Simulation summary

According to r2SCAN, tetragonal LaFeRhSi2 (I-4m2, #119) has a magnetic moment of 0.00 μB per atom.

According to r2SCAN, tetragonal Nb2FeRh9 (P4/mmm, #123) has a magnetic moment of 0.33 μB per atom.

According to r2SCAN, trigonal Rb3AgZn2F9 (P-3m1, #164) has a magnetic moment of 0.07 μB per atom.

At the r2SCAN level, tetragonal Sc2WMn5B2 (P4/mbm, #127) shows a magnetic moment of 0.98 μB per atom.

At the r2SCAN+U level, cubic Cu3Ru4O12 (Im-3, #204) shows a magnetic moment of 0.37 μB per atom.

According to r2SCAN+U, orthorhombic MnSO4 (Pnma, #62) has a magnetic moment of 0.00 μB per atom.

At the r2SCAN level, V4GaSnN2 (P-6m2) shows a magnetic moment of 0.00 μB per atom.

At the r2SCAN+rVV10 level, hexagonal La6GaSb2 (P-62m, #189) shows a magnetic moment of 0.70 μB per atom.

At the r2SCAN+rVV10 level, monoclinic Sr3Pa2PuAs6 (C2/m, #12) shows a magnetic moment of 0.50 μB per atom.

According to r2SCAN, monoclinic TlCuPO4 (C2/c, #15) has a magnetic moment of 0.00 μB per atom.

According to r2SCAN+U, tetragonal KPbPuBr6 (P42nm, #102) has a magnetic moment of 0.56 μB per atom.

At the r2SCAN level, monoclinic Cu3Mn4S8 (Cm, #8) shows a magnetic moment of 1.00 μB per atom.

According to r2SCAN, YNb2O6 (C2/m) has a magnetic moment of 0.00 μB per atom.

According to r2SCAN+U, triclinic Na2LiNi3O6 (P-1, #2) has a magnetic moment of 0.00 μB per atom.

At the r2SCAN level, tetragonal Cu4CrS4 (I-42m, #121) shows a magnetic moment of 0.22 μB per atom.

According to r2SCAN+U+rVV10, trigonal PbSnVCl6 (P-31c, #163) has a magnetic moment of 0.33 μB per atom.

According to r2SCAN+rVV10, monoclinic Fr5PuO6 (C2/m, #12) has a magnetic moment of 0.08 μB per atom.

According to r2SCAN+U+rVV10, monoclinic Co(SO4)2 (C2/m, #12) has a magnetic moment of 0.00 μB per atom.

According to r2SCAN, tetragonal Ni9InGe2 (P4/mmm, #123) has a magnetic moment of 0.11 μB per atom.

According to r2SCAN+rVV10, triclinic AgRuBrCl6 (P1, #1) has a magnetic moment of 0.22 μB per atom.

At the r2SCAN level, GdPaO4 (R-3m) shows a magnetic moment of 0.00 μB per atom.

At the r2SCAN level, orthorhombic Ce2AmN3 (Immm, #71) shows a magnetic moment of 0.00 μB per atom.

At the r2SCAN+U level, monoclinic Fe2Te4O11 (P21/c, #14) shows a magnetic moment of 0.00 μB per atom.

According to r2SCAN+rVV10, orthorhombic EuLu2Se4 (Pnma, #62) has a magnetic moment of 0.00 μB per atom.